Calculated properties

compound, space group, case, theory, surface energy σ [J m⁻²]
antiperovskite AlTi3N, -, "(111) slab, terminated by half a layer of N over Ti3Al", r2SCAN meta-GGA, 2.29
Cd2Sr, #74, "(011) slab, terminated by Sr over Cd", r2SCAN meta-GGA, 0.54
C10H8CdCl2N2, #50, "(021) slab, terminated by half a layer of H over 2 C", r2SCAN+rVV10, 0.21
Co3Fe2Ge, #164, "(10-10) slab, terminated by half a layer of CoGe over FeCo", r2SCAN meta-GGA, 2.44
Zn3AuIr2, #65, "(110) slab, terminated by half a layer of Au over Zn", r2SCAN meta-GGA, 1.77
alpha-MnMoO4-type VCrO4, -, "(010) slab, terminated by 2 O (out of 6 O) over Cr, half a layer of V, 4 O (out of 6 O) and Cr2V2O4", r2SCAN+U, 0.93
Pt2Si, #139, "(001) slab, terminated by half a layer of Si over 2 Pt", r2SCAN meta-GGA, 1.53
ZnY2S4, #62, "(100) slab, terminated by Y over 2 S", r2SCAN meta-GGA, 0.83
CsCl-type BiTh, -, "(111) slab, terminated by half a layer of Bi over Th", r2SCAN+rVV10, 1.05
IrLiB, #70, "(010) slab, terminated by half a layer of Li over B", r2SCAN meta-GGA, 2.04
Bi3AsTe3, #11, "(001) slab, terminated by BiAsTe over Bi", r2SCAN+rVV10, 0.33
RuV3Zr2, #194, "(10-11) slab, terminated by half a layer of Ru over ZrV", r2SCAN meta-GGA, 2.51